Computed values

When the post-reaction complex of the gas-phase protolysis WH₃(O)Cl + H₂ → WH₄(O) + HCl (singlet) is calculated with ωB97M-V//ωB97X-D3(BJ) (remark: not checked against measurements), the relative enthalpy ΔH at 298 K (isolated reactants taken as zero) is 111.9 kJ/mol.
When an Ar interstitial in zinc(II) selenide is calculated with DD-RSH-CAM (remark: the carriers may be the host's own; a lower state may be missing; this method missed its lab check), the highest stable charge q is 2 e and the minimum stable charge state is 0.00 e.
When a substitutional Ti impurity at the Hf site in zircon-type hafnium orthosilicate (charge -1, spin 1/2, about D2d symmetry, nucleus: O with 1 Si at 1.61 Å, 1 Hf at 2.08 Å and 1 Ti at 2.27 Å, 2.27 Å from the atom with the most spin, mean of 4 alike) is calculated with r²SCAN on HSE06 geometries (remark: in a test radical the isotropic part was over 25% off the all-electron value), the ¹⁷O isotropic hyperfine coupling constant is 2.10 MHz and the anisotropic part b of the ¹⁷O hyperfine interaction (A∥ = a_iso + 2b) is -0.55 MHz.
When CHNH(ads) → CNH(ads) + H(ads) on RuAl(110) with mixed Al/Ru termination is calculated with harmonic transition-state theory on RPBE//rev-vdW-DF2, the decadic logarithm of the forward rate coefficient in s⁻¹ at 200 °C is 9.1, the decadic logarithm of the forward rate coefficient in s⁻¹ at 300 °C is 10.1, the decadic logarithm of the forward rate coefficient in s⁻¹ at 400 °C is 10.8 and the log10(k_rev/s⁻¹) at 300 °C, per site at unit coverages is 6.9.
When an Al_Zr + V_O complex at the (010)-plane 180° domain wall in Pca2₁ orthorhombic ZrO₂ (with the tetragonal pattern reversed and the polar layers in register, which is locally Pbca, charge +1, defect at (0, 0, 0) and (-0.25, -0.25, -0.25) of the non-polar parent's cell, 3-fold O site, one defect per 54 Å² of wall) is calculated with LDA on r²SCAN+rVV10 geometries (remark: not checked against measurements; the defect partly reverses its neighbours; the defect changes its form as the wall passes; a layer can be half reversed, so the wall's places are only nominal; a lower form, in which an atom hops or much of the host moves, isn't counted; uncorrected for its images' field, which can attract the wall), the defect–domain-wall binding energy (positive = attractive) is -0.072 eV.
We ran B3LYP-D4/C-PCM on the oxidation of the Ge–Si bond in SiGe (modeled by the cluster Ge(SiH₃)₃-SiH₃) by H₂O₂ combined with NH₃ in aqueous solution (3 further explicit waters, etchant at 1 mol/L, its parts already together, multistep oxidation) (remark: this method missed its lab check; ωB97M-V's barriers for Ge and SiGe are far above those from measured etch rates) and found that its free energy difference at 25 °C between the two points that fix the ωB97M-V barrier (upper minus lower) is 68.1 kJ/mol.
We ran r²SCAN+rVV10 on hydroxylated SnO₂(rutile)(110), 4.7 nm⁻² terminal / 4.7 nm⁻² bridging OH, with 0.8 nm⁻² OH → Br (1.29 nm² cell) (remark: from a provisional projection; sensitive to the slab's thickness) and found that its average Br–Sn ICOHP of added Br bonded to 1 Sn is -4.28 eV and its average Br–Sn ICOBI of added Br atoms coordinated to 1 Sn is 0.63.
When a pair made of a substitutional Li impurity at the Ga site and a Li interstitial in gallium(III) nitride (charge +1, spin 1, about Cs symmetry, nucleus: Ga with 4 N at 1.91 to 1.98 Å and 1 Li at 2.63 Å, 1.98 Å from the atom with the most spin, mean of 2 alike) is calculated with HSE06, the CQ(⁶⁹Ga) is 22.5 MHz, the nuclear quadrupole coupling asymmetry η is 0.33, the net unpaired spin inside the atomic Voronoi polyhedron is -0.005 electrons, the s-projected spin magnetization within the atom's PAW sphere is -0.005 electrons, the integrated p spin density inside the atomic PAW sphere is -0.009 electrons and the d-orbital spin population in the atom's PAW sphere is 0.009 electrons.
We ran PBEsol on rescaled r²SCAN geometries on one additional Ar atom incorporated in an amorphous Ti₃₅Al₁₅N₅₀ matrix (in one cell, at the highest saddle of the easiest endless path, with nearby atoms Ti 2.41, Ti 2.49, Ti 2.60, N 2.64, N 2.66, Ti 2.66, N 2.72, N 2.76, Ti 2.84 Å away, without zero-point energy) (remark: not checked against measurements; the glass itself settled at a site, which makes this unsure; a most stable site has a host atom moved to another place, and a lower one may have been missed; an unconverged hop may be higher; for H in metallic glasses such barriers are mostly above the measured ones; a learned potential made the glass) and found that its diffusivity activation energy (Ea) is 4.59 eV.
When a surface Ga atom (bonded to 5 O, and to F of the adsorbate; 1.9 Å below the adsorbate-free surface's top heavy atom; Ga-O 1.88 to 2.07 Å, Ga-adsorbate F 2.14 Å) beside intact adsorbed MoF6 on hydroxyl-terminated beta-Ga₂O₃ (010) surface carrying 5.8 OH/nm² at terminal sites and 5.8 OH/nm² at bridging sites (coverage 0.73 per nm²) is calculated with r²SCAN ΔSCF on r²SCAN+rVV10 geometries (remark: its lab check passed, but had no case like this; its calibration, in a metal, may not carry over; at best metastable, as a reacted form is lower; a bond of the surface opens), the Ga 2p3/2 BE (vs. E_vac of the adsorbate-free surface, one-point calibration to experiment) is 1122.59 eV.
When an Ta atom dissolved interstitially in amorphous Ta₂N (relaxed from the largest voids, mean over sites) is calculated with RPBE on r²SCAN geometries (remark: not checked against measurements; a learned potential made the glass; the glass settled further at some sites), the E_sol vs. bulk Ta is 0.25 eV.
We ran rev-vdW-DF2 on the band of the symmetric C-H stretch of CH3 bonded to O (2 modes per cell) at the reacting site after the step N-H* + SiPh(OMe)3 → N-SiPh(OMe)2* + MeOH on β-phase Si₃N₄ (0001) surface with areal densities of 6.0 NH₂/nm² and 6.0 NH/nm² (1.5 nm² cell) (remark: such values missed their lab check in r2SCAN+rVV10; the product may have lower forms) and found that its intensity-weighted harmonic frequency ΣI_iω_i/ΣI_i is 2903 cm-1.
We ran HSE06 on r²SCAN+rVV10 geometries on La,Mo-codoped polar orthorhombic ZrO₂ (Pca2₁) with 6.25% La and 3.12% Mo on the cation sites (stress-free, one quasi-random Zr29La2MoO64 cell, uniform polarization reversal through the tetragonal structure) (remark: not checked against measurements) and found that its ΔEsw (switching barrier) is 16.4 meV per formula unit.
We ran PW6B95-D3(BJ)//ωB97X-D3(BJ) on the vapor-phase conversion of Nb(CH₃)₃Cl₂ to Nb(N(CH₃)₂)(CH₃)₃Cl by ligand exchange with SiH₃N(CH₃)₂ (byproduct SiH₃Cl) (remark: not checked against measurements) and found that its ΔH of reaction at 298 K is 21.1 kJ/mol.
We ran PBEsol ΔSCF on r²SCAN+rVV10 geometries on a surface Hf atom (bonded to 6 O, and to F of the adsorbate; 1.1 Å below the adsorbate-free surface's top heavy atom; Hf-O 1.92 to 2.62 Å, Hf-adsorbate F 2.31 Å) beside reacted hexafluorobutadiene (split into C4F4 (on Hf and O) and 2 × F (on Hf)) on HfO₂(001) (monoclinic, clean surface) (coverage 0.95 per nm²) (remark: its lab check passed, but had no case like this; the surface is metastable, as it has a lower form; its calibration, in a metal, may not carry over; other products may be lower; less sure for a transition metal in a compound) and found that its Hf 4f7/2 BE (vs. E_vac of the adsorbate-free surface, one-point calibration to experiment) is 21.95 eV.
We ran PBE0-D3(BJ) on r²SCAN+rVV10 geometries on one CO2 molecule in amorphous Si₃₀B₈O₇₂ (borosilicate glass, 4 B : 15 Si) (remark: not checked against measurements; the glass is a bond-switching model; in some cells a lower site may be missing) and found that its dissolution energy at the most favourable site (referenced to the free gas, negative for binding, 5-cell median) is -0.41 eV.
When gaseous Re(CH3)Cl4 is calculated with r²SCAN-D4//ωB97X-D3(BJ) (remark: the singlet is spin-contaminated, so the true gap may be twice this; strong spin-orbit coupling is left out), the singlet–triplet gap (ES − ET) is 34.0 kJ/mol.
When an O atom (bonded to 3 In; 2.69 Å from the defect) at an O vacancy holding one H (charge +1; as H on metal; the missing O was bonded to 4 In; nearest metals In at 2.3 Å, In at 2.4 Å, In at 2.5 Å, In at 2.5 Å and In at 3.0 Å) in In₂O₃ in the amorphous phase is calculated with r²SCAN (remark: not checked against measurements; a learned potential made the glass; without the cell's charged background, about 0.2 eV higher per unit of positive charge; with the core hole its sign may differ), the initial-state O 1s core-level binding energy shift relative to the O average in the defect-free film is -0.09 eV and the ΔEB(O 1s, initial state) with respect to the same site in the defect-free cell is -0.22 eV.
When a surface Al atom (bonded to 3 N and F; 1.8 Å below the adsorbate-free surface's top heavy atom) beside intact adsorbed HNMe2 on AlN(0001) slab with three F adatoms per four first-layer Al atoms (coverage 1.00 per nm²) is calculated with PBEsol ΔSCF on r²SCAN+rVV10 geometries (remark: its lab check passed, but had no case like this; the slab has an unscreened polarization field; the slab's own field lowers the top's lines by roughly 0.55 eV against the substrate's; its calibration, in a metal, may not carry over; a bond of the surface opens), the Al 2p3/2 BE (vs. E_vac of the adsorbate-free surface, one-point calibration to experiment) is 80.65 eV.
We ran r²SCAN on zirconium mononitride (Fm3̄m, No. 225) (in tension along [211], other stresses relaxed) (remark: this method missed its lab check) and found that its theoretical tensile strength, taken at the first true-stress peak is 35.1 GPa and its ideal strength to Young's modulus ratio is 0.098.
When the recoil ejection of O from the surface of Ru(0001), with a quarter layer of O in hcp hollows (2×2) (kick 25° from the outward normal at a random open azimuth to the O atom, which has 3 O-Ru bonds to the surface and is outermost, 1.01 nm² cell at 0 K, one trajectory after a recoil of 7.612 eV) is calculated with r²SCAN molecular dynamics, the maximum restoring force on the O atom is 4.61 eV/Å, the vertical distance risen by O at the point of strongest force is 0.87 Å, the exit angle relative to the surface normal as the oxygen breaks free is 61 degrees, the lateral kinetic energy of the O atom as it clears the surface is 1.30 eV, the slab kinetic energy as the O atom clears the surface is 0.17 eV and the maximum displacement magnitude among slab atoms when the O recoil has just cleared the surface is 0.17 Å.
When a Cl atom (no bond to the surface; accepting 3 H bonds from O) of reacted HCl (split into Cl (with no bond to the surface) and H (on O)) on hydroxyl-terminated alpha-Al₂O₃(0001) with 5.1 terminal and 5.1 bridging OH groups per square nanometer (coverage 0.73 per nm²) is calculated with HSE06 ΔSCF on r²SCAN+rVV10 geometries (remark: not checked against measurements; other products may be lower), the ΔBE(Cl 2p3/2) vs. Cl bonded to H in HCl(g) is -3.05 eV.
We ran r²SCAN on Mg on Pt's site in PtAl2 (Fm-3m) (remark: not checked against measurements) and found that its Mg impurity formation energy, referenced to bulk Mg and bulk Pt is 4.19 eV.
When the band of the umbrella of GeH3 bonded to Ge (2 modes per cell) at the reacting site after the step Ge2H6(g) → GeH3* + GeH3* (at two bonded surface atoms (bare Ge and bare Ge)) on otherwise H-covered Si(110) (1.3 nm² cell) is calculated with PBEsol (remark: not checked against measurements; the product may have lower forms; rough, from few k-points), the IR intensity per cell summed over both in-plane directions is 370 km/mol.
We ran PBEsol on r²SCAN+rVV10 geometries on perovskite BaTiO₃:Ca,Zr (2 Ca_Ba + 2 Zr_Ti per 8 f.u.) (one quasi-random cell, stress-free, space group Cm, pseudocubic axes a ≤ b ≤ c) (remark: not checked against measurements; its symmetry isn't settled) and found that its average calcium Born charge along a is 2.57 e, its site-averaged b-axis Born effective charge of calcium is 2.57 e, its mean Ca Born charge Z* parallel to the c axis is 2.54 e, its average barium Born charge along a is 2.73 e, its site-averaged b-axis Born effective charge of barium is 2.73 e and its mean Ba Born charge Z* parallel to the c axis is 2.84 e.
We ran r²SCAN ΔSCF on r²SCAN+rVV10 geometries on a Cl atom (no bond to the surface; accepting an H bond from O) of reacted Cl2 (split into Cl (on Ge) and Cl (with no bond to the surface)) on Ge(100)-(2×1):H,OH with one of each on every dimer and all OH along the same edge of the row (coverage 0.78 per nm²) (remark: other products may be lower) and found that its Cl 2p3/2 BE (vs. E_vac of the adsorbate-free surface, one-point calibration to experiment) is 201.79 eV.
When a C atom (bonded to 2 O and C, and to C of the surface) of intact adsorbed acetic acid on bare 4H-polytype SiC(112̄0) (coverage 0.93 per nm²) is calculated with HSE06 ΔSCF on r²SCAN+rVV10 geometries (remark: at best metastable, as a reacted form is lower), the C 1s BE (vs. E_vac of the adsorbate-free surface, one-point calibration to experiment) is 293.59 eV and the C 1s core-level shift with respect to the substrate line is 5.69 eV.
When the Ru_2 cluster on α-cristobalite SiO₂(101) (4.9 NH₂/nm²) is calculated with r²SCAN+rVV10 (remark: the surface is metastable, as it has a lower form; this method missed its lab check; reactions weren't searched for, so a lower one may exist), the energy difference E(surface bonds broken) − E(lowest intact form) is -0.71 eV.
When an O atom (bonded to 3 In; to 4 In without the defect; 3.34 Å from the defect) at an O vacancy (charge 0; the missing O was bonded to 3 In; nearest metals In at 1.8 Å, In at 1.9 Å, In at 2.4 Å, Zn at 3.0 Å and In at 3.8 Å) in amorphous indium zinc oxide with an atomic In:Zn ratio of 5:1 is calculated with r²SCAN (remark: such values missed their lab check; a learned potential made the glass), the ¹⁷O QCC (C_Q) is 3.55 MHz and the asymmetry parameter of the nuclear quadrupole interaction is 0.37.
We ran HSE06 on r²SCAN geometries on an added copper atom in amorphous SiO₂ with OH/Si = 1/6 (charge +1, mean over cells) (remark: not checked against measurements; the glass is a bond-switching model) and found that its Em (10 Å, from lowest-energy site) is 0.80 eV.
When substitutional C on the Si site with added H near the Si₃N₄/Si(001) interface (3.8 Å into the Si from interface 1) is calculated with TASK (remark: one site in one model; a metastable level in HSE06; the same calculation in HSE06 missed its lab check), the 0/-1 trap level above the silicon valence band edge is 0.86 eV.
When the protonolysis reaction Al(CH₃O)(CH₃)₂(g) + CH₃OH(g) → Al(CH₃O)₂(CH₃)(g) + CH₄(g) is calculated with PW6B95-D3(BJ)//ωB97X-D3(BJ) (remark: the same calculation in ωB97M-V missed its lab check on activation energies), the 298 K activation enthalpy for the singlet channel measured from the separated-reactant asymptote is -13.4 kJ/mol.